Simulation summary

r2SCAN+rVV10 shifted to the HSE06 gap predicts that SrSbS2F (P4/nmm) has a refractive index at a wavelength of 589 nm of 2.25.

r2SCAN+rVV10 shifted to the HSE06 gap gives monoclinic C12H8O2 (P21/c, monoclinic) a refractive index at a wavelength of 589 nm of 4.40.

r2SCAN shifted to the HSE06 gap predicts that trigonal RbTlRhF6 (P312, trigonal) has a refractive index at a wavelength of 589 nm of 0.89.

r2SCAN+U shifted to the HSE06 gap predicts that RbEuMnO3 (Cmcm) has a refractive index at a wavelength of 589 nm of 0.63.

r2SCAN+U shifted to the HSE06 gap gives trigonal NiPd2F9 (P321, trigonal) a refractive index at a wavelength of 589 nm of 1.50.

r2SCAN shifted to the HSE06 gap predicts that Ag5F7 (P-1) has a refractive index at a wavelength of 589 nm of 1.18.

r2SCAN shifted to the HSE06 gap predicts that triclinic BaAgW2O8 (P-1, triclinic) has a refractive index at a wavelength of 589 nm of 1.86.

r2SCAN+rVV10 shifted to the HSE06 gap gives tetragonal Cs2SeBr2F4 (I4/mmm, tetragonal) a refractive index at a wavelength of 589 nm of 2.91.

r2SCAN+U shifted to the HSE06 gap gives orthorhombic CdCoPu2O8 (Cmmm, orthorhombic) a refractive index at a wavelength of 589 nm of 4.10.

r2SCAN+U+rVV10 shifted to the HSE06 gap gives TiVBr6 (P-31m) a refractive index at a wavelength of 589 nm of 1.53.

r2SCAN shifted to the HSE06 gap predicts that orthorhombic Na3RhH4 (Cmcm, orthorhombic) has a refractive index at a wavelength of 589 nm of 1.91.

r2SCAN+rVV10 shifted to the HSE06 gap predicts that triclinic C20H5F5 (P-1, triclinic) has a refractive index at a wavelength of 589 nm of 2.67 and a birefringence at a wavelength of 589 nm of 3.080.